Within DFT-r2SCAN, carborundum (SiC) (#216) (in shear on (111) along [1-10], other stresses relaxed) is found to have a true (Cauchy) shear stress when sheared by 1.4% of 2.32 GPa, a true (Cauchy) shear stress when sheared by 3.5% of 5.78 GPa, a true (Cauchy) shear stress when sheared by 7% of 11.3 GPa, a true (Cauchy) shear stress when sheared by 10.5% of 16.5 GPa, a true (Cauchy) shear stress when sheared by 14% of 21.1 GPa and a true (Cauchy) shear stress when sheared by 17.5% of 25.1 GPa.
Within DFT-r2SCAN, aluminium arsenide (AlAs) (#216) (in shear on (111) along [1-10], other stresses relaxed) is found to have a true (Cauchy) shear stress when sheared by 1.4% of 0.51 GPa, a true (Cauchy) shear stress when sheared by 3.5% of 1.27 GPa, a true (Cauchy) shear stress when sheared by 7% of 2.48 GPa, a true (Cauchy) shear stress when sheared by 10.5% of 3.60 GPa, a true (Cauchy) shear stress when sheared by 14% of 4.60 GPa and a true (Cauchy) shear stress when sheared by 17.5% of 5.45 GPa.